First-principles data

formula	symmetry	system	functional	remark	result
monoclinic ZrO₂	#14	Zr-site La	HSE	the host may rearrange around La_Zr(+2); shallow levels aren't counted	q_max (most positive stable charge) 2 e
Cs₅Nb₂S₄Cl₉	#71	Cl-site O, 8l site at (0, 0.25, 0.13), under the defect's most favorable growth conditions	r2SCAN+rVV10 with HSE06 band edges	-	formation energy for EF in the middle of the band gap 1.45 eV
Bi₃IrO₇	#2	-	r²SCAN	-	mean atomic volume 14.5 Å^3/atom
SrGa₂S₄	#66	(011) surface, terminated by 2 S, with Ga beneath, from the bulk band edges	HSE	-	E_vac − E_CBM 3.21 eV